Q: What does r2SCAN molecular dynamics give for the recoil ejection of F from the surface of F-modified TiN(100) (8.4 F nm⁻² added to the bare surface) (outermost F atom with 1 F-Ti bond to the surface, recoil along the outward surface normal, 0.71 nm² cell, 0 K) (remark: not checked against measurements)?
A: The threshold recoil energy is 6.32 eV and the ratio of the threshold recoil energy to the frozen-atom removal energy is 1.09.

Task: estimate the HSE06 result for Cu at an interstitial site (Cuᵢ) in monoclinic hafnium(IV) oxide in P2₁/c, monoclinic (lowest-energy configuration for each charge state) (remark: the supercell may bias an open shell's anisotropy; not checked against measurements).
Answer: slope of the formation energy with tensile biaxial strain in the (001) plane (charge +2, Fermi level at the valence band top) -112 meV/% and slope of the formation energy with tensile strain under uniaxial stress along [100] (charge +2, Fermi level at the valence band top) -31 meV/%